Computed values

[PBEsol ΔSCF on r2SCAN geometries] tetragonal SrTiO3 (I4/mcm), Na on Sr's site next to interstitial H, charge 0, atom: Na with 1 H at 2.21 Å, 10 O at 2.41 to 3.05 Å and 2 Ti at 3.05 to 3.07 Å, part of the defect (remark: such values missed their lab check, which had only other elements): Na 1s binding energy minus that of sodium substituting for strontium in charge state -1 = -0.14 eV
[HSE06 ΔSCF on r2SCAN geometries] Cu2O (Pn-3m), Na on Cu's site next to a vacancy of Cu, charge -1, atom: Na with 4 O at 2.25 to 2.26 Å and 4 Cu at 2.82 to 2.83 Å, part of the defect (remark: such values missed their lab check, which had only other elements): Na 1s binding energy minus that of sodium substituting for copper in charge state 0 = -1.24 eV